Au<sub>6</sub>Pd<sub>7</sub>Ca<sub>4</sub> (Im-3m) | DFT-r2SCAN | unscreened Drude plasma energy: 4.13 eV | lowest plasmon energy: 8.87 eV | −ε′/ε″ (633 nm): 0.08 | solar energy absorption of an opaque layer: 43 % | VLT (10 nm film): 32 % | avg. Im ε<sub>inter</sub> for λ from 800 to 2500 nm: 28
Mn<sub>2</sub>YSe<sub>4</sub> (Cmcm) | DFT-r2SCAN | average Bader volume per Y atom: 15.3 Å^3 | average Bader volume per Mn atom: 11.9 Å^3 | average Bader volume per Se atom: 28.7 Å^3
NaNp2Br8 (P-1) | r2SCAN+rVV10 | formation enthalpy: -1.7 eV atom⁻¹
Sn<sub>2</sub>RuTh<sub>6</sub> (P-62m) | DFT-r2SCAN | average partial charge on thorium by Bader partitioning: 0.86 e | average partial charge on ruthenium by Bader partitioning: -1.95 e | average partial charge on tin by Bader partitioning: -1.59 e
Ag<sub>5</sub>AsSe<sub>6</sub> (C2/m) | DFT-r2SCAN | electric field gradient V<sub>zz</sub> at As: 1.41 ×10²¹ V/m² | As quadrupolar asymmetry parameter η<sub>Q</sub>: 0.20 | magnitude of C<sub>Q</sub>(As): 10.6 MHz | highest zero-field quadrupole resonance frequency of the As nuclei: 5.35 MHz
GaPdSc<sub>3</sub> (Cmcm) | DFT-r2SCAN | electric field gradient V<sub>zz</sub> at Pd: 0.55 ×10²¹ V/m² | Pd quadrupolar asymmetry parameter η<sub>Q</sub>: 0.67 | magnitude of C<sub>Q</sub>(Pd): 8.79 MHz | highest zero-field quadrupole resonance frequency of the Pd nuclei: 2.46 MHz | electric field gradient V<sub>zz</sub> at Ga: -1.30 ×10²¹ V/m² | Ga quadrupolar asymmetry parameter η<sub>Q</sub>: 0.00
PdScSi (P-62m) | DFT-r2SCAN | bulk elastic modulus: 141 GPa
ZnSr<sub>2</sub>SbO<sub>6</sub> (R-3) | DFT-r2SCAN | plasma frequency ω<sub>p</sub>: 1.95 eV | root mean square (RMS) electron velocity on the Fermi surface: 1.95 ×10⁵ m/s | bulk resistivity × electron mean free path: 27.3 ×10⁻¹⁶ Ω m² | lowest plasma frequency ω<sub>p</sub>: 1.89 eV | maximum plasma energy ħω_p: 2.08 eV | resistivity–mean free path product along the best axis: 25.5 ×10⁻¹⁶ Ω m²